Computed values

AlAs, Cu interstitial (Cu_i)
functional: DD-RSH-CAM
nearest-neighbour Cu–As distance, charge state +1: 2.48 Å